Simulation summary

## B₂HLiO₄ [Pc, monoclinic]
PBE results
V/N: 7.4 Å³ per atom

## YAcPdSe₃ (yttrium actinium palladium selenide) [Cmcm, orthorhombic]
r2SCAN results
V/N: 24.6 Å³ per atom